First-principles data

one Ti atom in Ru(10-10) (substitutional site, top surface layer) by rev-vdW-DF2 → vertical offset of Ti above the highest atoms of the clean substrate 0.10 angstrom, off-site displacement of Ti 0.10 angstrom, shortest Ti–Ru distance 2.63 angstrom, Bader charge of the titanium atom 1.19 e, maximum relaxation distance of any host atom 0.07 angstrom
Ti-substituted CoAl(110) (one Al replaced in the terminating Al/Co plane) by rev-vdW-DF2 → vertical offset of Ti above the highest atoms of the clean substrate -0.02 angstrom, off-site displacement of Ti 0.02 angstrom, shortest Ti–Co distance 2.46 angstrom, shortest Ti–Al distance 2.87 angstrom, Bader charge of the titanium atom 1.13 e, maximum relaxation distance of any host atom 0.06 angstrom